First-principles data

According to DFT-PBEsol, NbWO₄ (space group Cmmm, No. 65) has a formation energy of -2.29 eV per atom.